First-principles data

- Cr2TiO6 (No. 136): r2SCAN+U magnetic moment 0.4 μB/atom
- NiCo2SnO6 (Pna21): r2SCAN+U+rVV10 density 6.24 g/cm³, energy above competing phases 127 meV/atom